First-principles data

CCCCC adsorbed on the Ru(10-15) surface was studied in rev-vdW-DF2, where its shortest bond from adsorbate C to surface Ru equals 2.04 Å and its longest C-C bond length within the adsorbate equals 1.50 Å.